Simulation summary

Task: estimate the SevenNet-l3i5 (machine-learned potential) result for Zr3Co3Ge2Si in P-6, #174 (remark: without LO-TO splitting).
Answer: highest Γ-point phonon frequency 363 1/cm

Task: estimate the GGA-PBEsol result for ordered Sn0.25Ge0.375Si0.375 in P3m1, #156.
Answer: formation energy from the elements 0.1 eV per atom

Task: estimate the GW (G0W0 from PBE) result for LaTaO4 in I-4m2 (+1% uniaxial strain along [110]).
Answer: calculated band gap Eg 3.7 eV

Q: What does rSCAN give for ZrAl in P4/mmm, #123?
A: The electronic density of states near the Fermi level (within about 0.2 eV) is 0.685 states/eV per atom and the average Fermi velocity is 5.259 10⁵ m/s.

Task: estimate the PET-OMat-S (machine-learned potential) result for CaCdGe in P-62m, #189.
Answer: V/N 24 Å^3/atom

Q: What does GGA-PBE give for NiPd in P-3m1 (-2.25% uniaxial strain along [1-100], other dimensions held)?
A: The average nearest-neighbor distance ⟨dNN⟩ is 2.523 angstrom, the shortest Pd–X distance (X in the first shell) is 2.624 angstrom and the maximum first-shell bond length around palladium is 2.847 angstrom.

Q: What does MACE-MPA-0 (machine-learned potential) give for Mg2HfGeO6 in R3, #146?
A: The Voigt–Reuss–Hill shear modulus is 82.88 GPa, the polycrystalline Young's modulus (Hill) is 210.0 GPa, the C11 is 276.0 GPa, the C12 is 111.9 GPa, the C13 is 81.21 GPa and the C33 is 255.1 GPa.

Task: estimate the GGA-PBE result for Ca3Pb3Nb4S16 in C2/m, #12.
Answer: electron effective mass m* 0.81 m₀

Task: estimate the DFT-LDA result for ordered Mg0.5Zn0.5O in P4/mmm, #123.
Answer: unit-cell parameter a 2.970 angstrom, unit cell dimension c 4.190 angstrom, crystallographic density Dx 5.469 g/cm³, average nearest-neighbor distance ⟨dNN⟩ 2.095 angstrom and minimum Zn–neighbor distance d_min 2.095 angstrom

Task: estimate the MACE-MPA-0 (machine-learned potential) result for In2AlAs3 in Pm, #6 (-2.4% axial strain in the [100] direction).
Answer: energy relative to the unstrained structure 3.225 meV per atom and stress along the uniaxial loading direction (positive for tension) -1.557 GPa

Q: What does r2SCAN+rVV10 give for BaZrAg2Pb2 in P-62m, #189 (P = 2 GPa)?
A: The V/N is 25 Å^3/atom.

Q: What does GFN1-xTB (tight binding) give for Mo2S3 in P21/m, #11 ((100)-plane biaxial strain: +2.4%) (remark: doubtful: it relaxed to a cell whose proportions differ from the given one's by over 8%)?
A: The electronic density of states near the Fermi level (within about 0.2 eV) is 0.215 states/eV per atom, the energy relative to the unstrained structure is 6.655 meV per atom and the average in-plane stress (tensile positive) is 2.215 GPa.

Task: estimate the PET-MAD-S 1.6 (machine-learned potential) result for V2W3N5 in P-6m2, #187.
Answer: V/N 10 Å^3/atom

Task: estimate the GFN1-xTB (tight binding) result for ordered GaP0.2As0.8 in R3m, #160.
Answer: Voigt–Reuss–Hill shear modulus 31.30 GPa, polycrystalline Young's modulus (Hill) 79.75 GPa, C11 105.5 GPa, C12 38.48 GPa, C13 32.23 GPa and C33 112.2 GPa

Q: What does rev-vdW-DF2 give for MoSeTe in P-6m2, #187 ((0001)-plane biaxial strain: +2.4%)?
A: The energy relative to the unstrained structure is 13.75 meV per atom and the average in-plane stress (tensile positive) is 3.973 GPa.

Task: estimate the GGA-PBE result for TaWCrC in P3m1.
Answer: formation energy from the elements 0.0 eV per atom

Task: estimate the MACE-MPA-0 (machine-learned potential) result for Mn2Fe3 in C2/m, #12.
Answer: softest optical mode frequency at q = 0 (negative if unstable) 96.65 1/cm

Task: estimate the r²SCAN result for Ca3AsI3 perovskite.
Answer: bulk modulus 33 GPa

Task: estimate the RPBE result for cubic K2SnBr6 ((110)-plane biaxial strain: -1.5%).
Answer: energy relative to the unstrained structure 1.160 meV per atom and average in-plane stress (tensile positive) -0.340 GPa

Task: estimate the PET-OMat-S (machine-learned potential) result for ordered AlAs0.5P0.5 in R3m, #160.
Answer: softest optical mode frequency at q = 0 (negative if unstable) 86.46 1/cm

Q: What does PW91 give for ordered W0.5Mo0.5Se0.25Te1.75 in P3m1, #156?
A: The electron effective mass m* is 0.60 m₀.

Q: What does r2SCAN+D3(BJ) give for ordered W0.5Mo0.5S1.5Se0.5 in Cm, #8 ((100)-plane biaxial strain: +1.5%)?
A: The calculated band gap Eg is 0.8 eV.

Task: estimate the GGA-PBE result for TiTa2NbAl12 in Pmmm, #47 (+2.25% [010]/[001] shear strain).
Answer: electronic density of states near the Fermi level (within about 0.4 eV) 0.248 states/eV per atom, energy relative to the unstrained structure 2.595 meV per atom and shearing stress 2.312 GPa

Task: estimate the WC result for a nanosheet of PtSSe (remark: doubtful).
Answer: CBM depth below vacuum 4.8 eV